[PBE+D3(BJ)] TiMoSe₂Te₂ (P3m1): DOS within ~0.4 eV of EF = 0.469 states/eV per atom